Computed values

| Compound | System | Theory | Remark | Result |
|---|---|---|---|---|
| magnesium at the coincidence-lattice interface of copper (111) with the oxygen-terminated (0001) face of α-quartz SiO₂ | most stable interstitial site that displaces no host atom, one solute atom per 0.66 nm², matched at 4:1 surface cells, rotated by 0°, SiO2 strained by 2.8% and 2.8% | r2SCAN meta-GGA | not checked against measurements; an idealized interface, with no sites tried inside the SiO2 | E_seg vs. substitutional solute in bulk Cu (E_seg < 0: segregation favored) -2.03 eV |
| Zr at the Σ7 twist grain boundary on the (111) plane of fcc Cu | 1 solute atom per 1.16 nm² | DFT (PBEsol) | the same calculation in r2SCAN missed its lab check | lowest segregation energy, referenced to a substitutional site in bulk Cu (negative values favour segregation) -0.56 eV |